Simulation summary

trigonal Eu3O(OH)4 (P-3m1) was studied in r2SCAN+rVV10, where its partial DOS of Eu 5d states at EF per eV and Eu atom equals 0.020, its partial DOS of Eu 4f states at EF per eV and Eu atom equals 0.73, its partial DOS of O 2p states at EF per eV and O atom equals 0.014 and its partial DOS of H 1s states at EF per eV and H atom equals 0.002.